Calculated properties

Task: estimate the RPBE result for O solute diffusion along the fcc-Au Σ7 (321)/[-111] symmetric tilt GB (remark: the same calculation in r2SCAN missed its lab check).
Answer: energy of O in the substitutional position above its ground-state configuration there 0.10 eV and energy of interstitial O above the most favourable O configuration there 0.00 eV

Task: estimate the RPBE result for O diffusion along the Σ11 (113)[1-10] symmetric tilt grain boundary in fcc Al (remark: the same calculation in r2SCAN missed its lab check).
Answer: energy of O in the substitutional position above its ground-state configuration there 0.50 eV and energy of interstitial O above the most favourable O configuration there 0.00 eV

Task: estimate the r²SCAN result for O diffusion along the coincidence interface of Cu(111) with Ta-terminated trigonal Ta2N(0001) (13:9 coincidence cell, rotation angle 13.9°, Ta2N strained by -1.2% and -1.2%) (remark: this method missed its lab check; an idealized interface).
Answer: energy of O in the substitutional position above its ground-state configuration there 0.11 eV and energy of interstitial O above the most favourable O configuration there 0.00 eV

Q: What does GGA-PBEsol give for diffusion of oxygen along the Σ5 (310)[001] symmetrical tilt grain boundary in body-centered cubic tungsten (remark: the same calculation in r2SCAN missed its lab check)?
A: The energy of O in the substitutional position above its ground-state configuration there is 1.56 eV and the energy of interstitial O above the most favourable O configuration there is 0.00 eV.

Task: estimate the RPBE result for O diffusion in bulk Ru (remark: the same calculation in r2SCAN missed its lab check).
Answer: energy of O in the substitutional position above its ground-state configuration there 0.17 eV and energy of interstitial O above the most favourable O configuration there 0.00 eV

Task: estimate the r²SCAN result for O diffusion along the coincidence interface of Ru(0001) with β-Si3N4(0001) (25:3 coincidence cell, rotation angle 30°, Si3N4 strained by 2.6% and 2.6%) (remark: this method missed its lab check; an idealized interface).
Answer: energy of O in the substitutional position above its ground-state configuration there 0.31 eV and energy of interstitial O above the most favourable O configuration there 0.00 eV